r2SCAN+D3(BJ) predicts that γ-SeO2 (-2% biaxial strain in the (001) plane) has a first-shell O bond distance (max.) of 1.803 Å and a strain perpendicular to the (001) plane of 2.418 %. r2SCAN+D3(BJ) predicts that C6H14N4O4Te2 (P-1, no. 2) (at 1 GPa) has a first-shell O bond distance (max.) of 1.444 Å and a ΔV/V0 of -9.200 %. GGA-PBEsol gives Sr4NbSb3O14 (Cm) (+1% biaxial strain in the (001) plane) a first-shell O bond distance (max.) of 2.117 Å and a strain perpendicular to the (001) plane of -0.639 %. HSE predicts that Sn3GeO8 (Immm, no. 71) (-2.4% biaxial strain in the (001) plane) has a first-shell O bond distance (max.) of 2.082 Å and a strain perpendicular to the (001) plane of 0.823 %. HSE predicts that SrNbNO2 (Ima2) (at 5 GPa) has a first-shell O bond distance (max.) of 1.997 Å and a ΔV/V0 of -3.288 %. r²SCAN predicts that Bi2GeO5 (Cmc21, no. 36) (+1% biaxial strain in the (100) plane) has a first-shell O bond distance (max.) of 2.788 Å and a strain perpendicular to the (100) plane of -0.766 %. r²SCAN predicts that Na2Li2TiS2O2 (C2/m, no. 12) (at 8 GPa) has a first-shell O bond distance (max.) of 2.057 Å and a ΔV/V0 of -10.28 %. HSE gives AuCuO (P21/m, no. 11) (+0.5% biaxial strain in the (100) plane) a first-shell O bond distance (max.) of 2.062 Å.